Task: estimate the SevenNet-l3i5 (machine-learned potential) result for a neutral yttrium vacancy in In3Pd2PtY3 (P31m, trigonal) (27 atoms per supercell, pure elements as reference).
Answer: formation energy 2.5 eV

Task: estimate the MACE-MPA-0 (machine-learned potential) result for a neutral Si vacancy (site 3 of 3) in SnGe12Si3 (P3m1) (64-atom cell, from the pure elements).
Answer: formation energy 1.8 eV

Q: What does r2SCAN+SOC give for a neutral Ir-on-Rh antisite in BaRhIrSn2 (P4/nmm) (30-atom cell, from the pure elements) (remark: doubtful: it includes the strain energy of another functional's geometry)?
A: The formation energy is 0.5 eV.

Task: estimate the DFT (r2SCAN) result for a neutral phosphorus vacancy in Li5PS (P4/mmm, tetragonal) (56 atoms per supercell, pure elements as reference).
Answer: formation energy 4.9 eV

Task: estimate the DFT (PBEsol) result for a neutral Ca vacancy in BaCaZn2Ge2 (P-3m1) (24-atom cell, from the pure elements).
Answer: formation energy 3.2 eV

Task: estimate the rVV10 result for a neutral fluorine interstitial defect in S3Se7Sn3Zr2 (Cm, monoclinic) (30 atoms per supercell, pure elements as reference).
Answer: formation energy -3.0 eV

Task: estimate the hybrid DFT (HSE06) result for a neutral chromium-on-niobium antisite defect in CCrNNb (R3m, rhombohedral) (28 atoms per supercell, pure elements as reference) (remark: doubtful: it includes the strain energy of another functional's geometry).
Answer: formation energy 1.2 eV

Task: estimate the r2SCAN+D3(BJ) result for a neutral bromine interstitial in BrCl3W (Immm, orthorhombic) (30 atoms per supercell, pure elements as reference).
Answer: formation energy 1.2 eV

Q: What does SevenNet-l3i5+D3(BJ) (machine-learned potential) give for a neutral Li interstitial in In3GaAl4N8 (P3m1) (48-atom cell, from the pure elements)?
A: The formation energy is 1.1 eV.

Task: estimate the DFT (PBEsol) result for a neutral tellurium-on-cadmium antisite defect (site 5 of 6) in Cd6HgTe7 (R3m, rhombohedral) (42 atoms per supercell, pure elements as reference).
Answer: formation energy 2.1 eV

Q: What does DFT (r2SCAN) give for a neutral Sn vacancy in AgGa6Sn (P4/mmm) (32-atom cell, from the pure elements)?
A: The formation energy is -0.1 eV.

Task: estimate the DFT (r2SCAN) result for a neutral iron vacancy in CoFeSb2Ti2 (P-4m2, tetragonal) (24 atoms per supercell, pure elements as reference).
Answer: formation energy 0.4 eV